Calculated properties

With PBE, we obtain for the (101) surface of Zr2Ni (I4/mcm) (6.0 Å film) a DOS near EF (about ±0.2 eV) of 1.174 states/eV per atom.
Calculations on a bromine-on-sulfur substitution (Br(S)) (next to 4 Hf and 1 Zr) in ZrHfGe2S2 (P4mm, no. 99) (on 1 of 8 sublattice sites) with PET-OMat-S (machine-learned potential) yield a substitutional energy of 1.54 eV.
With PBE, we obtain for a tin-on-antimony substitution (Sn(Sb)) (site 4 of 4) in Al3Ga3As2Sb4 (Cm, no. 8) (dopant: Sn, 25%) a computed HOMO-LUMO energy gap ΔEHL of 0.000 eV.
With MACE-MPA-0 (machine-learned potential), we obtain for SrAg2O2 (I41/amd) a formation energy per atom of -1.26 eV/atom.
Calculations on a freestanding sheet of SnPbO2 (I-4m2, no. 119) (thickness 1 layer) with vdW-DF2 (remark: doubtful: it includes the strain energy of another functional's geometry) yield a formation energy per atom of -1.27 eV/atom.
With PBE, we obtain for a silicon-on-indium substitution (Si(In)) in TaInO4 (Cmmm, no. 65) (1-in-4 doping, with +2% equibiaxial strain parallel to (100), a {110} plane of the underlying tetragonal lattice) a cell parameter a of 6.582 Å, a b-axis length of 7.239 Å, a lattice constant c of 3.229 Å, a mean distance between the dopant and its 6 nearest neighbours of 1.932 Å and a relative change in volume per atom of -2.953 %.
With PBE, we obtain for NbTaC(11-20) (P3m1, no. 156) (7.8 Å thick layer) (remark: doubtful: it includes the strain energy of another functional's geometry) a specific surface energy of 3.27 J/m².
With rSCAN, we obtain for Pt3PdGe2Si2 (Pm, no. 6) a DOS near EF (about ±0.4 eV) of 0.242 states/eV per atom.
With PBEsol, we obtain for PdZnP4 (Pc) a cell parameter a of 5.936 Å, a b-axis length of 4.840 Å and a lattice constant c of 7.563 Å.
With PBEsol, we obtain for NbTaNa2O6(11-20) (R-3, no. 148) (8.2 Å thick layer) an ionization potential of 6.52 eV.
With PBE, we obtain for NbTaSb2(100) (Imm2, no. 44) (7.4 Å thick layer) a work function of 4.44 eV.
With PBE, we obtain for GaIn2NAs2(100) (Imm2, no. 44) (5.9 Å thick layer) a nearest-neighbor distance averaged over all atoms of 2.215 Å, a distance between the top and bottom atomic planes of the slab of 4.734 Å and a shortest interatomic distance d_min of 1.969 Å.
With PBEsol, we obtain for a lead-on-bismuth substitution (Pb(Bi)) in C15 Bi2Cs (on 1 of 16 sublattice sites) (remark: doubtful) a DOS near EF (about ±0.4 eV) of 0.357 states/eV per atom.
Calculations on the (001) surface of rock-salt ScP (Fm-3m) (10.5 Å film) with PBEsol yield a specific surface energy of 0.89 J/m².
With bond-order (force field), we obtain for hexagonal CdTe(10-10) (16.1 Å thick layer) a specific surface energy of 0.49 J/m².
With PBEsol, we obtain for ScYN2(010) (C2/m, no. 12) (6.6 Å thick layer) a computed bandgap of 0.89 eV.
Calculations on a freestanding sheet of SnPbS2 with PBE yield a nearest-neighbor distance averaged over all atoms of 2.749 Å, a height difference Δz between the highest and lowest atoms of 2.504 Å, a cell parameter a of 7.029 Å, a b-axis length of 7.042 Å and a mean interatomic distance between sulfur and its 4 nearest neighbouring atoms of 2.770 Å.
Experimentally, undoped Ag2O (Pn-3m) has a band gap of 1.2 eV (300 K). Calculations on a nitrogen-on-oxygen substitution (N(O)) in Ag2O (P4_2/nnm, no. 134) (biaxial ε∥ = -0.8% on (001), 25% N) with PBE yield a computed maximum gap around the Fermi energy of 0.258 eV and a computed HOMO-LUMO energy gap ΔEHL of 0.000 eV.
With PBE, we obtain for hexagonal NiMnGe(11-20) (6.1 Å thick layer) a work function of 4.67 eV.
Calculations on a titanium-on-scandium substitution (Ti(Sc)) in cryolite-type ScNa3Cl6 (on 1 of 4 sublattice sites) with PET-OMat-S (machine-learned potential) yield a substitutional energy of 2.31 eV.
With PBE, we obtain for scheelite-type WBaO4(001) (6.5 Å thick layer) an ionization potential of 6.86 eV.
With r²SCAN, we obtain for a germanium-on-phosphorus substitution (Ge(P)) in TiCs2PS (P2/m, no. 10) (on 1 of 5 sublattice sites) a DOS near EF (about ±0.4 eV) of 0.454 states/eV per atom, a degree of spin polarisation around EF of 30.28 %, a cell spin magnetic moment of 5.939 μ_B and a highest spin moment of any atom of 0.987 μ_B.
Calculations on Si3Ge2Sn(100) (Imm2, no. 44) (H-passivated thin film, t = 8.1 Å) with PET-OMAD-S (machine-learned potential) yield a surface energy referenced to the bulk and molecular H2 of 0.220 J/m².
Calculations on SnGeO4(001) (P-42_1m, no. 113) (12.2 Å thick layer) with AM05 (remark: doubtful: it includes the strain energy of another functional's geometry) yield a specific surface energy of 2.14 J/m².